rhombohedral Br6 Mn1 Pt1 (R-3, rhombohedral) by HSE => ⟨d_NN⟩ 2.513 angstrom, unit-cell parameter a 6.514 angstrom, length of lattice vector c 17.56 angstrom, ⟨d_NN⟩ (Br site, 2-fold coordination) 2.599 angstrom
cubic Ir1 Zn2 (Fm-3m, cubic) by r²SCAN => ⟨d_NN⟩ 2.526 angstrom, unit-cell parameter a 5.835 angstrom, ⟨d_NN⟩ (Zn site, 4-fold coordination) 2.526 angstrom